First-principles data

r2SCAN predicts that Zr₃Ti₂Zn₃ (Immm, no. 71) has a mean Bader basin volume V_Bader of Zr of 18.0 Å³, a mean Bader basin volume V_Bader of Ti of 15.4 Å³ and a mean Bader basin volume V_Bader of Zn of 20.4 Å³.
r2SCAN+rVV10 gives Ag₂ZnCl₅ (C2/c, no. 15) a resistivity × MFP, worst axis of 244 ×10⁻¹⁶ Ω m².
r2SCAN+rVV10 gives AcPdSb (P6₃/mmc, no. 194) a solar absorptance at zero transmittance of 54 %, a light transmittance τ_v of a 10 nm layer of 30 %, a hyperbolic bandwidth of 0.00 eV and a mean imaginary part of the interband dielectric function from 800 to 2500 nm of 6.7.
r2SCAN predicts that K₂IrTe₃O₁₂ (C2/m, no. 12) has a CBM effective mass of 23.00 m_e.
r2SCAN gives Ca₂N₂At (C2/c, no. 15) an average QTAIM charge of Ca of 1.44 e, an average QTAIM charge of N of -1.04 e and an average QTAIM charge of At of -0.81 e.
r2SCAN gives BaCu6As2 (P4/mmm) a mean imaginary part of the interband dielectric function from 800 to 2500 nm of 16.
r2SCAN gives Mg₆GaBi (Amm2, no. 38) an EFG tensor eigenvalue V_zz for Ga of 7.04 ×10²¹ V/m², an asymmetry parameter η of the Ga EFG tensor of 0.12, an unsigned quadrupole coupling constant (QCC) of Ga of 29.1 MHz, a highest pure quadrupole resonance frequency of gallium of 14.6 MHz, an EFG tensor eigenvalue V_zz for Bi of -8.06 ×10²¹ V/m² and an asymmetry parameter η of the Bi EFG tensor of 0.80.
r2SCAN gives CaAu₃Sn (P4/nmm, no. 129) a color coordinate L* of 85, a CIELAB red-green coordinate a* of -3, a b* (CIELAB color) of 15 and a C* (CIELAB color) of 16.
r2SCAN predicts that Ba₂Mg₁₅In₂ (R3̄m, no. 166) has an optical dielectric constant (real part, 633 nm) of -23 and an ε_2 at 633 nm of 21.
r2SCAN+rVV10 gives Sr2RhPd3Bi4 (P-4m2) a DOS at the Fermi level of 0.57 per eV per atom.
r2SCAN predicts that V5W4Mn (P4/mmm) has a DOS at the Fermi level of 0.66 per eV per atom.
r2SCAN gives Cs2CaZn3F12 (R-3m) a volume magnetization μ_0M of 0.080 T and a spin polarisation at the Fermi level of -100 %.
r2SCAN+rVV10 predicts that Gd(NO3)3 (P21/c) has an effective electron mass at 2° to the c direction of 3.9 m_e, a conduction-band effective mass along b of 4.1 m_e and an electron eff. mass (2° off the (100) normal) of 16 m_e.
r2SCAN gives Co₂Ni₅Rh₄ (C2/m, no. 12) a nearest-neighbour Co–Ni distance of 2.48 Å, a nearest-neighbour Co–Rh distance of 2.50 Å and a nearest-neighbour Ni–Rh distance of 2.55 Å.
r2SCAN gives natrochalcite-type RbCu₂H₃Se₂O₁₀ a conduction-band density-of-states effective mass of 16 m_e, a N_C (300 K) of 1.6e+21 cm^-3, a ΔE to next CB (same spin) of 1.74 eV, a hole effective mass of 6.1 m_e, a hole DOS effective mass of 6.9 m_e and an effective DOS N_v (T = 300 K) of 4.5e+20 cm^-3.
r2SCAN+rVV10 gives stannous bromide (Pnma, no. 62) a conduction-band density-of-states effective mass of 2.0 m_e, a N_C (300 K) of 7e+19 cm^-3, a CB1–CB2 separation of 0.03 eV, a hole effective mass of 1.4 m_e, a hole DOS effective mass of 3.0 m_e and an effective DOS N_v (T = 300 K) of 1.3e+20 cm^-3.